Computed values

Calculations on monoclinic Cs2Ti5O11 (C2/m) (gap: own, wavelength: 589, thickness: 500) with r²SCAN with independent particles and r²SCANh's gap, where absorption reaches 1 per μm yield a photon energy at which the absorption coefficient reaches 1 μm⁻¹ of 4.35 eV. With rev-vdW-DF2, we obtain for orthorhombic MgGa2SnN4 (Pmn2_1) a formation enthalpy of -0.50 eV atom⁻¹. Calculations on NiInSb (F-43m) with r²SCAN+rVV10 yield a ρ_calc of 8.26 g/cm^3, a formation energy with respect to competing phases of 48 meV per atom, an E_coh per atom of 3.64 eV atom⁻¹ and a N(E_F) of 0.34 per eV per atom. Calculations on the (0001) surface of Si5O(PO4)6 (R-3) with r²SCAN+rVV10 yield a surface energy σ of 1.50 J m-2. Calculations on a (0001)-oriented V2SnC MAX phase surface with PBEsol yield an E_vac − E_F of 4.70 eV. With r²SCAN, we obtain for a (112)-oriented monoclinic Fe3Ir8 surface (C2/m) a surface energy σ of 2.53 J m-2. With r²SCAN, we obtain for D022 TiAl3 a ρ_calc of 3.42 g/cm^3, a formation energy with respect to competing phases of 10 meV per atom, an E_coh per atom of 4.30 eV atom⁻¹ and a N(E_F) of 0.40 per eV per atom. In the lab, TiAl3 (I4/mmm) shows a density of 3.35 g/cm³. Calculations on monoclinic La2Mn2Si2N (C2/m) with r²SCAN yield a ρ_calc of 5.79 g/cm^3, a formation energy with respect to competing phases of 35 meV per atom, an E_coh per atom of 4.92 eV atom⁻¹ and a N(E_F) of 0.28 per eV per atom.